## monoclinic HfO₂ with a fluorinated (001) face carrying bridging fluorine at an areal density of 7.6 nm⁻², surface Hf atom (bonded to 4 O and 2 F, and to N of the adsorbate; 1.0 Å below the adsorbate-free surface's top heavy atom) beside intact adsorbed NH3, surface concentration Γ = 0.95 nm⁻²
PBEsol ΔSCF on r²SCAN+rVV10 geometries results
remark: its lab check passed, but had no case like this; one of several forms of this termination; the surface is metastable, as it has a lower form; its calibration, in a metal, may not carry over; less sure for a transition metal in a compound
core-level Hf 4f7/2 binding energy (from the vacuum level of the adsorbate-free surface, calibrated to one measured line): 22.21 eV